1. a-GeSe, reaction Ge-Se + H2 → Ge-H + H-Se of one molecule with one Ge-Se bond, one 2.4-Å bond, selected as giving a low product energy, whose attacked Ge carries 4 Se and whose leaving Se carries 2 Ge set at 94° to the bond, before the molecule is present: r²SCAN+rVV10 (remark: a learned potential made the glass) Bader charge of the attacked Ge 0.96 e, Bader charge of the leaving Se -0.45 e
2. a-GeSe2, reaction Ge-Se + HF → Ge-F + H-Se of one molecule with one Ge-Se bond, before reaction, molecule next to a 2.38 Å scissile bond chosen as representative, where the attacked germanium has 4 Se ligands and the leaving selenium binds 2 Ge at 80° to the bond: r²SCAN+rVV10 (remark: a learned potential made the glass) Bader charge of the attacked Ge 0.99 e, Bader charge of the leaving Se -0.53 e, Bader charge of the molecule's F -0.80 e, Bader charge of the transferred H 0.70 e